First-principles data

Within MS2, BaNb2O6Sr (P4/mmm) (pressure: 5 GPa) is found to have a density of states N(E) averaged over approximately E_F ± 0.2 eV of 0.251 states/eV per atom.
Within vdW-DF-C09, Pd is found to have a density of states N(E) averaged over approximately E_F ± 0.2 eV of 2.119 states/eV per atom, an average electron speed at the Fermi level of 2.899 10⁵ m/s, an orientationally averaged unscreened plasma frequency of 7.369 eV and a mean ρ_0 × λ over crystal directions of 4.195 10⁻¹⁶ Ω m². In experiments on it, the plasma energy is 5.67 eV (from infrared Drude fit, optical).
Within DFT (LDA), AuIn2Sb2 (P-1) ((001) plane strained biaxially by +1.5%) is found to have a density of states N(E) averaged over approximately E_F ± 0.2 eV of 0.403 states/eV per atom.
Ni2PtSi4Ti (Pm) (in the ZrPtNi2Si4 lattice) was studied in DFT-PBEsol, where its density of states N(E) averaged over approximately E_F ± 0.2 eV equals 0.423 states/eV per atom.
Within DFT-PBEsol, Ga2NSb (P-4m2) is found to have a density of states N(E) averaged over approximately E_F ± 0.2 eV of 0.454 states/eV per atom and an average electron speed at the Fermi level of 6.327 10⁵ m/s.
Pd6ScTa (P4/mmm) was studied in DFT-PBE (remark: doubtful), where its density of states N(E) averaged over approximately E_F ± 0.2 eV equals 0.234 states/eV per atom.
Al4NSb3 (Amm2) was studied in LAK (remark: doubtful), where its density of states N(E) averaged over approximately E_F ± 0.2 eV equals 0.217 states/eV per atom.
Within PBE+SOC, Li2MgCd (Fm-3m) is found to have a density of states N(E) averaged over approximately E_F ± 0.2 eV of 0.357 states/eV per atom and an average electron speed at the Fermi level of 9.683 10⁵ m/s.
Within PBE+D3(BJ), In2SbBr (P-6m2) (at 3 GPa) is found to have a density of states N(E) averaged over approximately E_F ± 0.2 eV of 0.387 states/eV per atom.
Within DFT (LDA), Al is found to have a density of states N(E) averaged over approximately E_F ± 0.2 eV of 0.374 states/eV per atom, an average electron speed at the Fermi level of 14.89 10⁵ m/s, a Voigt–Reuss–Hill shear modulus of 42.10 GPa, a Young's modulus (Voigt–Reuss–Hill average) of 109.9 GPa, a C11 of 145.7 GPa and a C12 of 68.08 GPa. Experimentally, it has a shear modulus of 26.5 GPa (298 K), a Young's modulus of 70 GPa (fcc), a C11 of 108 GPa (fcc) and a C12 of 62 GPa (fcc).
Within DFT (LDA), AsGaInSb (R3m) (under biaxial strain of +2% in the (0001) plane, other dimensions fixed) is found to have a density of states N(E) averaged over approximately E_F ± 0.2 eV of 0.107 states/eV per atom, an E(ε) − E(0) of 7.859 meV/atom and a half-trace of the in-plane stress tensor (compression negative) of 2.246 GPa.
Cd3PbS4 (Pm-3m) was studied in MS2, where its density of states N(E) averaged over approximately E_F ± 0.2 eV equals 0.117 states/eV per atom.
Within DFT-PBE, GeNi2Pd2Si3 (Pm) (under biaxial strain of -3.6% in the (010) plane, other dimensions fixed) is found to have a density of states N(E) averaged over approximately E_F ± 0.2 eV of 0.250 states/eV per atom and a half-trace of the in-plane stress tensor (compression negative) of -13.47 GPa.
Within DFT (LDA), ClSbTl2 (P-6m2) is found to have a density of states N(E) averaged over approximately E_F ± 0.2 eV of 0.439 states/eV per atom.
Within DFT-PBE, MoNiP (P-62m) is found to have a density of states N(E) averaged over approximately E_F ± 0.2 eV of 0.750 states/eV per atom.
MoN2W (P3m1) ((11-20) plane strained biaxially by +1.5%) was studied in TPSS, where its density of states N(E) averaged over approximately E_F ± 0.2 eV equals 0.695 states/eV per atom.
Br2MnP2W (P-6m2) (in the WMoP2Br2 lattice) was studied in DFT-PBE, where its density of states N(E) averaged over approximately E_F ± 0.2 eV equals 0.668 states/eV per atom, its spin polarisation near the Fermi level equals -13.76 % and its maximum local spin moment equals 4.541 Bohr magnetons.
Within DFT-PBE, Sr2ZrNbO6 (P4/mmm) is found to have a density of states N(E) averaged over approximately E_F ± 0.2 eV of 0.215 states/eV per atom, a Voigt–Reuss–Hill shear modulus of 81.62 GPa, a Young's modulus (Voigt–Reuss–Hill average) of 209.7 GPa, a C11 of 322.2 GPa, a C12 of 79.81 GPa and a C13 of 84.41 GPa.
Within DFT (LDA), GaTe4V (P-6m2) (remark: doubtful: the cell's symmetry or starting geometry may have kept it from a lower structure) is found to have a density of states N(E) averaged over approximately E_F ± 0.2 eV of 0.691 states/eV per atom, a spin polarisation near the Fermi level of -6.94 % and a maximum local spin moment of 1.066 Bohr magnetons.
MoSe4Ta (P-6m2) (pressure: 1.5 GPa) was studied in rev-vdW-DF2, where its density of states N(E) averaged over approximately E_F ± 0.2 eV equals 0.445 states/eV per atom.
Within DFT-PBE, B2 NiAl (Pm-3m) (+1.5% biaxial strain in the (111) plane, other dimensions held) is found to have a density of states N(E) averaged over approximately E_F ± 0.2 eV of 0.435 states/eV per atom, an average electron speed at the Fermi level of 6.852 10⁵ m/s, an E(ε) − E(0) of 6.341 meV/atom and a half-trace of the in-plane stress tensor (compression negative) of 5.509 GPa.
Within DFT-PBE, Rb2Sn2H5Br (P4/mmm) (at 1 GPa) (remark: doubtful) is found to have a density of states N(E) averaged over approximately E_F ± 0.2 eV of 0.061 states/eV per atom.
Within DFT-PBEsol, IIn4O4P (C2/m) (under uniaxial strain of +3% in the [100] direction) is found to have a density of states N(E) averaged over approximately E_F ± 0.2 eV of 0.340 states/eV per atom, an E(ε) − E(0) of 3.296 meV/atom and a uniaxial stress (tension positive) of 1.881 GPa.
FeNO2Sr (P4/mmm) was studied in DFT-PBEsol, where its density of states N(E) averaged over approximately E_F ± 0.2 eV equals 0.452 states/eV per atom, its spin polarisation near the Fermi level equals -6.16 % and its maximum local spin moment equals 2.085 Bohr magnetons.
Within vdW-DF-C09, AgLuTe2 (I4/mcm) is found to have a density of states N(E) averaged over approximately E_F ± 0.2 eV of 0.388 states/eV per atom.
Within DFT-PBE, AlBi2O6Ti (Fm-3m) (remark: doubtful) is found to have a density of states N(E) averaged over approximately E_F ± 0.2 eV of 0.344 states/eV per atom.
Ge2Si2Ti3Zr (Pm) ((001) plane strained biaxially by -1.5%) was studied in DFT (r2SCAN), where its density of states N(E) averaged over approximately E_F ± 0.2 eV equals 0.364 states/eV per atom, its E(ε) − E(0) equals 6.146 meV/atom and its half-trace of the in-plane stress tensor (compression negative) equals -4.000 GPa.
Within DFT-PBE, CdNiSeTe (R3m) is found to have a density of states N(E) averaged over approximately E_F ± 0.2 eV of 1.033 states/eV per atom and an average electron speed at the Fermi level of 3.585 10⁵ m/s.
GeTi (R-3m) was studied in DFT-PBEsol, where its density of states N(E) averaged over approximately E_F ± 0.2 eV equals 0.888 states/eV per atom.
ReS3SeSn (P3m1) (under uniaxial strain of +2.4% in the [0001] direction, other dimensions fixed) was studied in DFT (LDA), where its density of states N(E) averaged over approximately E_F ± 0.2 eV equals 0.514 states/eV per atom.
Within DFT-PBEsol, AlMo3Nb3Pt (Pmm2) (under uniaxial strain of -3% in the [100] direction, other dimensions fixed) is found to have a density of states N(E) averaged over approximately E_F ± 0.2 eV of 1.086 states/eV per atom, an E(ε) − E(0) of 21.49 meV/atom and a uniaxial stress (tension positive) of -14.60 GPa.
Within revPBE, Ge2NiPd (Pmn2_1) is found to have a density of states N(E) averaged over approximately E_F ± 0.2 eV of 0.266 states/eV per atom.